Simulation summary

the reaction BCl* → B* + Cl* on Ir(111) / r²SCAN+rVV10//rev-vdW-DF2 (remark: the same calculation in rev-vdW-DF2 missed its lab check) / ETS − EIS, with the adsorbed reactant as initial state 1.20 eV
N2O(ads) → NO(ads) + N(ads) on the Ni(111) surface / rev-vdW-DF2 (remark: this method missed its lab check) / ETS − EIS, with the adsorbed reactant as initial state 0.34 eV / transition-state energy referenced to the vapor-phase reactant -0.26 eV
the reaction CH3CH2CH2* → CH3CHCH2* + H* on Al-terminated Al3Ta(110) / r²SCAN+rVV10//rev-vdW-DF2 (remark: the same calculation in rev-vdW-DF2 missed its lab check) / ETS − EIS, with the adsorbed reactant as initial state 1.15 eV
the reaction CH3O* → CH3* + O* on Si-terminated MnP-type RhSi(011) (axes b < a < c) / RPBE//rev-vdW-DF2 / ETS − EIS, with the adsorbed reactant as initial state 2.38 eV
the reaction SiOC(CH3)(CHC(CH3)(O))* → acac* + Si* on Co/Si-terminated CoSi(100), acac: acetylacetonate / rev-vdW-DF2 (remark: this method missed its lab check) / ETS − EIS, with the adsorbed reactant as initial state 0.84 eV
the reaction Ru(PF2)(PF3)2* → Ru(PF2)(PF3)* + PF3* on Ru(0001) / rev-vdW-DF2 (remark: this method missed its lab check; an earlier saddle may be higher) / ETS − EIS, with the adsorbed reactant as initial state 0.37 eV
the reaction Rh(cod)(Cp)* → Rh(cyclo[CH2CH2CHCHCH2CHCHCH])(Cp)* + H* on Rh(111) precovered with 5.7 NH per nm², 1.57 nm² cell, cod: 1,5-cyclooctadiene / r²SCAN+rVV10//rev-vdW-DF2 (remark: the same calculation in rev-vdW-DF2 missed its lab check on clean surfaces' barriers; the slab's lower magnetic state isn't used) / ETS − EIS, with the adsorbed reactant as initial state 1.23 eV / transition-state energy referenced to the vapor-phase reactant -0.05 eV
reaction SiCl2I* → SiClI* + Cl* on Si-terminated ZrSi2(021) (axes c < a < b) / rev-vdW-DF2 (remark: this method missed its lab check; the barrier may be too low, as DFT didn't follow the whole path) / ETS − EIS, with the adsorbed reactant as initial state 0.25 eV
reaction TiCp2* → Ti(cyclo[CCHCHCHCH])(Cp)* + H* on N/Ti-terminated TiN(100) / RPBE//rev-vdW-DF2 / ETS − EIS, with the adsorbed reactant as initial state 0.68 eV
reaction CNH2* → NH2* + C* on Si-terminated HfSi(210) (axes b < c < a) / rev-vdW-DF2 (remark: this method missed its lab check) / ETS − EIS, with the adsorbed reactant as initial state 1.52 eV
surface decomposition of CC(O)CC(CF2)O* to CCCC(CF2)O* + O* on the Al termination of θ-CuAl2(001) / rev-vdW-DF2 (remark: this method missed its lab check; the surface itself rearranges; only an estimate, as no saddle converged) / ETS − EIS, with the adsorbed reactant as initial state 0.56 eV
the reaction Ta(NH3)I2* → TaI2* + NH3* on N-terminated ε-TaN(10-11) / rev-vdW-DF2 (remark: this method missed its lab check) / ETS − EIS, with the adsorbed reactant as initial state 1.17 eV
HCOOH(ads) → COOH(ads) + H(ads) on the Mo(110) surface / RPBE//rev-vdW-DF2 / ETS − EIS, with the adsorbed reactant as initial state 0.29 eV / transition-state energy referenced to the vapor-phase reactant -0.38 eV
CH3N(CH2)CH3(ads) → CH3N(CH)CH3(ads) + H(ads) on the W(110) surface / rev-vdW-DF2 (remark: this method missed its lab check) / ETS − EIS, with the adsorbed reactant as initial state 0.51 eV
the reaction PF3* → PF2* + F* on Al/Rh-terminated RhAl(110) / r²SCAN+rVV10//rev-vdW-DF2 (remark: the same calculation in rev-vdW-DF2 missed its lab check) / ETS − EIS, with the adsorbed reactant as initial state 1.13 eV / transition-state energy referenced to the vapor-phase reactant -1.01 eV
reaction Al(C2H5)(Cp)* → Al(C2H5)* + (Cp)* on Al/Ir-terminated IrAl(110) / RPBE//rev-vdW-DF2 (remark: the barrier may be too low, as DFT didn't follow the whole path) / ETS − EIS, with the adsorbed reactant as initial state 1.12 eV